DFT results

With HSE06 on r²SCAN geometries, we obtain for a Ga atom (bonded to 5 O; 3.91 Å from the defect) at an O vacancy holding one H (charge +1; as H on metal; the missing O was bonded to 3 In and 1 Zn; nearest metals Zn at 1.8 Å, In at 2.2 Å, In at 2.3 Å, In at 2.5 Å and Zn at 3.0 Å) in amorphous InGaZnO₄ (remark: such values missed their lab check; a learned potential made the glass) a ⁷¹Ga quadrupole coupling constant (C_Q) of 11.2 MHz.

Calculations on an isolated 0.65 nm thick (100) slab of TiSi (Pnma) (8-atomic-layer slab, both surfaces Ti-terminated, unrelaxed spacing of 0.86 Å to the subsurface Si layer, T = 300 K, transport along [010]) with PBEsol on rescaled r²SCAN geometries (remark: not checked against measurements; very sensitive to the Fermi level) yield a ballistic conductance per width G/W at -0.2 eV relative to the Fermi level of 4.32 G₀/nm, a ballistic conductance per width G/W at -0.1 eV relative to the Fermi level of 1.87 G₀/nm, a ballistic conductance per width G/W at +0.1 eV relative to the Fermi level of 3.69 G₀/nm and a ballistic conductance per width G/W at +0.2 eV relative to the Fermi level of 5.46 G₀/nm.

Calculations on a single adsorbed ruthenium atom on (111)-oriented rhodium strained 3% in biaxial tension with PBEsol (remark: functionals disagree on its spin) yield a nearest-neighbor Rh distance at the lowest-energy site of 2.32 Å, a Δz from the clean surface's topmost atom, at the most stable binding site of 1.42 Å, a Bader partial charge at the energetically preferred site of 0.17 e, an absolute Hirshfeld spin moment of the adatom at its most stable site of 0.00 μ_B and a relative energy of the hcp site with respect to the fcc site of -0.237 eV.

With optB88-vdW//rev-vdW-DF2, we obtain for surface decomposition of Al(C₂H₅)₃I* to Al(C₂H₅)₃* + I* on the Al termination of Al₃Ti(110) (remark: the same calculation in rev-vdW-DF2 missed its lab check; only an estimate, as no saddle converged; a reactant or product has no intact minimum) an activation barrier relative to the adsorbed reactant of 0.30 eV.

Calculations on a Zn atom (bonded to 4 O at 2.01 to 2.08 Å) in amorphous phase of In-Ga-Zn-O with 5:1:6 cation stoichiometry (melt-quench model no. 2, without defects) with r²SCAN with semicore states (remark: such values missed their lab check; a learned potential made the glass) yield a QCC C_Q for Zn-67 of 23.0 MHz.

With rev-vdW-DF2, we obtain for an ordered monolayer of the phosphonic acid C4H11O3P (R-PO(OH)2 → RPO3H* + H*, R = butyl, H* on a surface anion) on bare Cu2O(111) (4.84 molecules per nm², 3 per cell) (remark: this kind of calculation missed its lab check; such tilts were far too large; a non-stoichiometric surface may be more stable; not every molecule is bonded to the surface; protons moved, so the layer isn't quite the equation's product; includes a rearrangement of the surface) an average tilt of the tails away from the perpendicular to the surface of 16.7 deg.

Calculations on GaCl₃ on clean RuAl(110) (coverage 1.00 per nm², reacted: split into GaCl (on Ru) and 2 × Cl (on Al and Ru), 2 Ga-Cl bonds opened) with rev-vdW-DF2 (remark: the same calculation in r2SCAN+rVV10 missed its lab check; counts from the monomer, though the vapour can be largely dimers) yield an E_ads for reactive adsorption from the gas phase (negative if exothermic) of -3.64 eV.

Calculations on the aqueous cleavage of the Si-O bond of SiF2-O in the ring SiF2O(SiH2O)3 (a cluster model of SiO2) by F⁻ (3 additional explicit H₂O, etchant at 1 mol L⁻¹, associative reaction path) with PBE0-D3(BJ)/SMD//B3LYP-D4 (remark: this method missed its lab check) yield a relative Gibbs energy of TS4 (Si-O bond breaking, 25 °C, separated reactants set to zero) of 29.3 kJ mol⁻¹ and a Gibbs free energy of the product complex relative to the separated reactants at 25 °C of -3.3 kJ mol⁻¹.

Calculations on MeNH2 adsorbed on bare Cu(111) (undissociated, 1.14 molecules/nm²) with r²SCAN+rVV10 yield an E_def,surf of 0.08 eV, a deformation energy of the adsorbate of 0.01 eV, an adsorbate-surface interaction energy relative to the deformed fragments of -1.08 eV and a nonlocal correlation contribution to the adsorption energy (dispersion) of -0.24 eV.

With RPBE//rev-vdW-DF2, we obtain for the reaction MoHF5* → MoF5* + H* on Mo(110) (remark: the barrier may be too low, as DFT didn't follow the whole path) an activation barrier relative to the adsorbed reactant of 0.53 eV.

Calculations on TiNI₃* dissociation to TiNI₂* + I* on the TiN(100) surface exposing both N and Ti with r²SCAN+rVV10//rev-vdW-DF2 (remark: this method puts whole depositions too far uphill) yield a surface reaction energy ΔE, each adsorbate in its own cell of 0.06 eV.

With r²SCAN + dilute-defect thermodynamics with r²SCAN vibrations, we obtain for a Si interstitial in LaSi₂ (I4₁/amd) (most stable open-site configuration found, dumbbells excluded) (remark: not checked against measurements) a log10 of the equilibrium defect site fraction (per lattice site) at 400 °C, on-stoichiometry of -16.9, a log₁₀ of the thermal-equilibrium defect concentration per lattice site at 400 °C for an 0.2 at.% La excess of -20.5 and a log₁₀ of the thermal-equilibrium defect concentration per lattice site at 400 °C for an 0.2 at.% Si excess of -15.1.

With PBE0-D3(BJ)//ωB97X-D3(BJ), we obtain for the gas-phase dissociative ionization e⁻ + Mo(NtBu)2Cl → Mo(NtBu)Cl + NtBu⁺ (rearranged) + 2 e⁻ (remark: not checked against measurements) a reaction threshold energy from thermochemistry at 0 K of 10.20 eV.

Calculations on the Si(NHSiH₃)₂(OH)-NHSiH₃ + 2 HF reaction in water (Si–N cleavage, silicon nitride cluster model) (associative mechanism, 3 additional explicit waters, preformed etchant complex at 1 mol/L) with PBE0-D3(BJ)/SMD//B3LYP-D4 (remark: this method missed its lab check) yield a ΔG of the reactant complex vs. separated reactants (25 °C) of 15.7 kJ mol⁻¹, a Gibbs free energy difference ΔG at 25 °C of transition state 1 (Si-F formation accompanied by H transfer) with respect to the sum of the isolated reactants of 49.8 kJ mol⁻¹, a Gibbs free energy change for forming the intermediate adduct from the separated reactants at 25 °C of 4.9 kJ mol⁻¹, a G_rel(TS2) at 25 °C (Si–N bond rupture, isolated reactants = 0) of 7.7 kJ mol⁻¹ and a Gibbs free energy of the product complex relative to the separated reactants at 25 °C of -40.5 kJ mol⁻¹.

With transition-state theory with Eckart tunneling on ωB97M-V//ωB97X-D3(BJ), we obtain for the gas-phase ligand exchange AlF3 + Zn(C2H5)2 → Al(C2H5)F2 + Zn(C2H5)F (remark: not checked against measurements; in ωB97M-V at 300 °C it's limited by the products' separation, so only an upper bound; part of the path wasn't followed, so the barrier may be higher; overstated, as the saddle lies below the reactants; the pair may be trapped as a complex) a base-10 logarithm of the high-pressure-limit probability of reaction per collision at 100 °C of -6.1, a base-10 logarithm of the high-pressure-limit probability of reaction per collision at 200 °C of -4.6, a base-10 logarithm of the high-pressure-limit probability of reaction per collision at 300 °C of -3.7 and a base-10 logarithm of the high-pressure-limit probability of reaction per collision at 400 °C of -3.1.

Calculations on the post-reaction complex for the gas-phase silyl transfer Nb(CH₃O)₅ + Si₂H₆ → Nb(CH₃O)₄(SiH₃) + SiH₃OCH₃ (multiplicity: singlet) with ωB97X-D3(BJ) yield a molar entropy at 298 K and 1 bar referenced to the isolated reactants of -189.3 J/(mol K), a length of the additional O-Si bond between the two reactants of 1.94 Å, a Mayer bond index of the additional O–Si bond joining the two reactants of 0.51 and a Hirshfeld charge of the first reactant fragment of 0.27 e.